Computed values

* a-InGaZnO$_4$ (cooling rate 270 K/ps), O atom (bonded to 1 In, 2 Ga and 1 Zn; 3.71 Å from the defect) at an O vacancy holding two H (charge 0; as two H on metals; the missing O was bonded to 3 Zn; nearest metals Zn at 1.6 Å, Zn at 2.1 Å, Zn at 2.3 Å, Zn at 3.1 Å and In at 3.7 Å): LAK on r²SCAN geometries (remark: such values missed their lab check; a learned potential made the glass) ¹⁷O NMR quadrupolar coupling parameter C_Q 2.90 MHz